Calculations on gaseous GeBr3I (name: tribromoiodogermane) with B2GP-PLYP-D3(BJ)//ωB97X-D3(BJ) (remark: not checked against measurements) yield an adiabatic ionization energy of 9.68 eV and an adiabatic electron affinity of 2.35 eV.
Calculations on the reaction between surface-bound SiN(CH₃)₂ and H that leaves HN(CH₃)₂ and Si adsorbed on a PtSi(011) surface terminated by silicon (Miller indices for b < a < c) with harmonic transition-state theory on optB88-vdW//rev-vdW-DF2 (remark: the same calculation in rev-vdW-DF2 missed its lab check on barriers; the saddle is only one stage's, and another may be higher; DFT didn't follow the whole path) yield a log10 of the forward rate constant in s⁻¹ (200 °C, per site at unit coverages) of -3.3, a log10 of the forward rate constant in s⁻¹ (300 °C, per site at unit coverages) of -0.2, a log10 of the forward rate constant in s⁻¹ (400 °C, per site at unit coverages) of 2.0 and a log10 of the backward rate constant in s⁻¹ (300 °C, per site at unit coverages) of 3.7.
Calculations on the gas-phase dissociative ionization e⁻ + MnCpF → MnCp + F⁺ + 2 e⁻ with B2GP-PLYP-D3(BJ)//ωB97X-D3(BJ) (remark: not checked against measurements) yield a thermochemical threshold energy at 0 K of 22.81 eV.
With DFT-PBEsol, we obtain for 1L-SnS (SnS-type) (relaxed from an initially polar configuration at a biaxial strain of -4%) (remark: not checked against measurements; it has no polar well) a calculated band gap of 1.15 eV.
With HSE06-D3(BJ)//r²SCAN+rVV10, we obtain for the reaction Ga* + SnCl4(g) → [1 Sn in Ga's place, with 1 Cl adsorbed]* + GaCl3(g) at a top Ga atom (originally bonded to 3 O) on bare β-Ga2O3(010) (1.37 nm² cell) (remark: not checked against measurements; the surface is metastable, as it has a lower form) a reaction energy of the conversion of -0.67 eV.
With one-shot HSE06 on r²SCAN+rVV10 orbitals and geometries, we obtain for a free-standing (101) film of 5 cation layers cut from tetragonal (P42/nmc) Hf0.5Zr0.5O2 (indexed on a 3.6 × 3.6 × 5.2 Å cell, Hf and Zr in alternate planes, with 1 H2O taken up on each face per 45 Å² cell) (remark: not checked against measurements) an energy relative to the bulk monoclinic (P21/c) phase and free H2O at 0 K of 296.5 meV per cation and an energy of the crystal that it was cut from relative to the bulk monoclinic (P21/c) phase of 125.9 meV per cation.
With r²SCAN+rVV10, we obtain for an N atom (in C6H16NSi; bonded to 2 C and Si; accepting an H bond from O) of the adsorbed product of the step O-H* + SiMe3(NEt2) → O-SiMe2(NEt2)* + CH4 on amorphous SiO2 with 4.1 OH per nm² (coverage 0.69 per nm²) (remark: one small patch, and a learned potential made the glass; the surface is metastable, as it has a lower form; the product may have lower forms) a bond length N-C of 1.48 Å, a bond length N-Si of 1.76 Å, a hydrogen-bond length from H to its acceptor (accepted from O) of 1.75 Å and a height above the adsorbate-free surface's top heavy atom of 0.4 Å.
With DFT (LDA), we obtain for perovskite-type LaScO₃ ((110) layer biaxially strained by 0%, P1̄ space group, pseudocubic a axis no longer than b) (remark: the same calculation in PBEsol on the r2SCAN+rVV10 structure missed its lab check) an optical permittivity along a of 5.00, an optical permittivity along b of 5.16 and an optical permittivity along c of 5.16.
Calculations on gaseous InFCl (name: chlorofluoroindium) with ωB97M-V//ωB97X-D3(BJ) yield a In 5s share of the orbital emptied by vertical ionization of 49 %, a Cl 3p share of the orbital emptied by vertical ionization of 21 %, a In 5p share of the orbital emptied by vertical ionization of 14 %, a F 2p share of the orbital emptied by vertical ionization of 10 %, a share of the orbital emptied by vertical ionization that lies outside the free atoms' occupied shells of 6 % and a root-mean-square radius of the orbital emptied by vertical ionization of 1.9 Å.
With rev-vdW-DF2, we obtain for *CH₂CC(O)CHCCC → *CHCC(O)CHCCC + *H over Ir(211) (remark: not checked against measurements) a reaction energy (each species adsorbed separately) of -0.22 eV.
Calculations on a Ga atom (bonded to 4 N at 1.95 to 1.96 Å; 6.2 Å into the GaN from the interface at the Ga face (0001) of GaN) in a stack of coherent epitaxial film of Al₀.₂₅Ga₀.₇₅N on the (0001) surface of GaN with HSE06 ΔSCF (remark: atoms' shifts narrowly missed their lab check; one small model of the interface; the alloy is an ordered stand-in) yield a core-level Ga 2p binding-energy shift (relative to the mean line inside the GaN) of 0.00 eV.
Calculations on vanadium (V, which isn't a vacancy) on Zn's site in wurtzite ZnO [P63mc] (charge +2, spin 1/2, about Cs symmetry, nucleus: O with 1 V at 1.81 Å and 3 Zn at 2.09 to 2.13 Å, 1.81 Å from the atom with the most spin, mean of 2 alike) with r²SCAN on HSE06 geometries yield a quadrupole coupling eQVzz/h of ¹⁷O of 1.19 MHz and a net spin on the atom (in its Voronoi cell) of 0.010 electrons.
Calculations on an N dangling bond (backed by three Ga) near the interface of Si3N4 on the polar faces of GaN (0.8 Å into the GaN from interface 2, the N face, (000-1), of GaN against Si3N4, total charge 0, reaction: N-H → bare N + H on a nearby anion) with hybrid DFT (HSE06) (remark: one path at one site in one model; not checked against measurements) yield a forward barrier of 0.80 eV, a reverse barrier of 0.67 eV and a reaction energy (final less initial state) of 0.13 eV.
Calculations on Pca2₁ HfO₂ with 6.25% Si on the cation sites (uniform switching with polar-spacer interchange, (001) film, ε_biax = -1%, one quasirandom Hf₃₀Si₂O₆₄ cell) with DFT (LDA) (remark: not checked against measurements) yield a switching barrier of 45.9 meV per formula unit, an energy of the reversed state relative to the start, with the dopants left in place of 0.7 meV per formula unit and a spontaneous polarization (half the charge switched along c) of 48.9 μC/cm².
With PBEsol ΔSCF on r²SCAN geometries, we obtain for a pair made of an O vacancy defect and an O vacancy defect in indium gallium zinc oxide InGaZnO₄ [P2/m, monoclinic] (Ga and Zn ordered in rows, charge 0, on the O site with 2 Ga at 1.88 to 2.15 Å and 2 Zn at 1.97 Å, atom: Ga with 3 O at 1.90 to 1.95 Å, 1.6 Å from the defect) (remark: such values missed their lab check, which had only other elements) a core-level Ga 2p binding-energy shift (relative to the perfect crystal) of -0.29 eV.
Calculations on the formation of [In(NH₃)₆]³⁺ from [In(NH₃)₅(H₂O)]³⁺ and NH₃ in water with loss of H₂O with PBE0-D3(BJ)/SMD//B3LYP-D4 with no outer waters (remark: the same calculation in ωB97M-V/SMD missed its lab check; the method's mean absolute error on like measurements is 8.8 log units) yield a log10 of the binding constant at 25 °C of 5.0.
With BEEF-vdW on rev-vdW-DF2 geometries, we obtain for an ordered monolayer of the alcohol C12H26O (R-OH → RO* + H*, R = dodecyl, H* on a surface anion) on α-Al₂O₃ (surface orientation (0001), no adsorbates) (remark: not checked against measurements; a small difference, which magnifies errors) a reaction energy per added molecule (on going from 2.56 to 3.41 per nm², negative if favourable) of -2.3 eV and a reaction energy per added molecule (on going from 3.41 to 5.11 per nm², negative if favourable) of -1.8 eV.
Calculations on the dissociation of Ni(CO)₄* into Ni(CO)₃* and CO* on the Al/Ni-terminated NiAl(110) surface precovered with 22.4 Ni atoms per nm² (surface cell area 0.94 nm²) with harmonic transition-state theory on optB88-vdW//rev-vdW-DF2 (remark: the same calculation in rev-vdW-DF2 missed its lab check on clean surfaces' barriers; the surface itself rearranges; an adsorbed state may be short-lived; it may split as it lands; may be too fast, as any rise to the separated fragments isn't counted) yield a log10 of the forward rate constant in s⁻¹ (200 °C) of 7.9, a log10 of the forward rate constant in s⁻¹ (300 °C) of 8.7 and a log10 of the forward rate constant in s⁻¹ (400 °C) of 9.3.
Calculations on a C atom (in C12H33HfN4; bonded to 3 H and C; one of 4 alike) of reacted Hf(NEtMe)4 (turned into C12H33HfN4 (with H from the slab, on O and Zr)) on hydroxylated monoclinic ZrO2(-111), with 4.5 bridging OH per nm² (coverage 0.75 per nm²) with HSE06 ΔSCF on r²SCAN+rVV10 geometries (remark: its lab check passed, but had no case like this; other products may be lower) yield a core-level C 1s binding energy (from the vacuum level of the adsorbate-free surface, calibrated to one measured line) of 289.28 eV.
With r²SCAN ΔSCF on HSE06 geometries, we obtain for a C atom (bonded to 4 Si at 1.82 to 1.88 Å; 1.8 Å from the defect's centre; 2.3 Å into the 4H-SiC from the interface) at a Si dangling bond (backed by three C) (charge 0; spin moment 1 μB; 0.8 Å into the 4H-SiC from the interface) in a stack of heterostructure of SiO₂ on 4H-SiC with (112̄0) substrate orientation (remark: atoms' shifts narrowly missed their lab check; one small model of the interface; the mean of any spin-split line) a core-level C 1s binding-energy shift (relative to the same atom without the defect) of 0.04 eV.
With hybrid DFT (HSE06), we obtain for Mg replacing Ga, plus added H, near the interface of an amorphous HfO₂ layer on amorphous InGa₃Zn₂O₈ (distance from interface 1 into the amorphous InGa₃Zn₂O₈: 2.9 Å) (remark: one site in one model; this method missed its lab check) a transition level above valence band of amorphous InGa3Zn2O8 (+2/0) of 1.22 eV.
Calculations on an O atom (bonded to 1 In and 3 Zn at 1.93 to 2.14 Å) in amorphous In-Zn-O with In:Zn = 1:2 (pristine, quenched model 1) with LAK on r²SCAN geometries (remark: such values missed their lab check; a learned potential made the glass) yield a quadrupole coupling C_Q of ¹⁷O of -4.05 MHz.
Calculations on the reaction TaBr* → Ta* + Br* on N-terminated ε-TaN(10-11) with RPBE//rev-vdW-DF2 (remark: this method puts whole depositions too far uphill) yield a reaction energy (each species adsorbed separately) of 0.69 eV.
With DFT (r2SCAN), we obtain for Ca-doped antipolar orthorhombic Pbca HfO₂ with 6.25% Ca on the cation sites and 3.12% charge-compensating O vacancies on the O sites (stress-free, Hf₃₀Ca₂O₆₂ SQS supercell, one configuration) (remark: not checked against measurements) an energy relative to the polar Pca21 phase of -17.2 meV per formula unit.
Calculations on the O atom (of those within 4 Å) whose 1s level changes most at an O vacancy (charge +2) in amorphous mixed oxide of indium, gallium and zinc in the atomic proportions 2:1:1 with LAK on r²SCAN geometries (remark: such values missed their lab check; a learned potential made the glass; some sites aren't minima in HSE06; some sites include a lasting rearrangement of the glass) yield a size of the quadrupole coupling C_Q of ¹⁷O (mean over 26 sites) of 3.42 MHz, a size of the quadrupole coupling C_Q of ¹⁷O (lowest of 26 sites) of 0.49 MHz, a size of the quadrupole coupling C_Q of ¹⁷O (highest of 26 sites) of 5.99 MHz, a scatter (1σ) of the size of the quadrupole coupling C_Q of ¹⁷O (over 26 sites) of 1.34 MHz, a size of the quadrupole coupling C_Q of ¹⁷O (mean over the 3 sites where it's bonded to 2 In and 1 Ga) of 4.85 MHz and a size of the quadrupole coupling C_Q of ¹⁷O (mean over the 3 sites where it's bonded to 2 In, 1 Ga and 1 Zn) of 3.36 MHz.
Calculations on intermetallic Y₂Rh₃Sn₅ [Cmc2₁, orthorhombic] (DFT-r2SCAN optimised structure, a_0 < c_0 < b_0) with HSE06 + Boltzmann transport with a constant relaxation time (remark: the same calculation in r2SCAN missed its lab check on Hall coefficients for a constant mean free path; so anisotropic that a polycrystal's value can lie far from the mean) yield an ordinary weak-field Hall coefficient at 295 K (negative if electron-like) (field along a) of 6.06 ×10⁻¹⁰ m³/C, an ordinary weak-field Hall coefficient at 295 K (negative if electron-like) (field along b) of 3.30 ×10⁻¹⁰ m³/C, an ordinary weak-field Hall coefficient at 295 K (negative if electron-like) (field along c) of 6.07 ×10⁻¹⁰ m³/C and an ordinary weak-field Hall coefficient at 295 K (negative if electron-like) (averaged over directions) of 5.14 ×10⁻¹⁰ m³/C.
With DD-PBE0, we obtain for a substitutional chlorine impurity (Cl_O) in amorphous In-Ga-Zn-O of composition In:Ga:Zn = 10:1:1 (site mean, E_F set to the CBM, μ values = ½E(Cl₂) and ½E(O₂)) (remark: a learned potential made the glass; not checked against measurements; the sites that gave a value needn't be typical; some sites trap no further electrons; some of its traps are shallow in r2SCAN, and may ionise in a larger cell) a formation energy (charge -1) of 2.68 eV.
With hybrid DFT (HSE06), we obtain for N-substituted o-Hf₀.₅Zr₀.₅O₂ (Pca2₁, polar) with N on 9.38% of anion sites and compensating vacancies on 4.69% of O sites (stress-free, Hf₁₆Zr₁₆O₅₅N₆ SQS supercell, one configuration) (remark: not checked against measurements; the polar phase is strongly distorted; a more distorted form of the stress-free polar phase is lower) a Hill bulk modulus of 219 GPa and a Hill shear modulus of 97 GPa.
With ωB97X-D3(BJ), we obtain for gaseous BrO2 (name: bromine dioxide) a zero-point energy of 0.138 eV.
Calculations on Ta(C₂H₄)Br₄* → TaBr₄* + C₂H₄* on Al-terminated Al₃Ta(110) with r²SCAN+rVV10//rev-vdW-DF2 (remark: the same calculation in rev-vdW-DF2 missed its lab check) yield an activation barrier from the adsorbed reactant of 0.59 eV.
With rev-vdW-DF2, we obtain for CH₃CH(CH₃)NCHCO(ads) on Ni(111) (remark: this method missed its lab check) a formation energy (against CH4(g), NH3(g), H2O(g) and H2(g)) of 4.46 eV.
With hybrid DFT (HSE06), we obtain for the B interstitial in m-HfO₂ (net spin moment: 0 μB for charge +3, 1 μB for charge +2, metastable defect configuration for charge +2) (remark: one charge is never the lowest (negative U); the host also self-traps holes; such energies were too low in their lab check) a vertical emission energy if radiative (hole capture at charge +2) of 3.87 eV.